Formula, Space group, Case, Theory, Number of unpaired electrons (q = 0), Number of unpaired electrons (q = -1)
W2SeS3, Pm, Se vacancy, r²SCAN+rVV10 with HSE06 band edges, 0.00, 1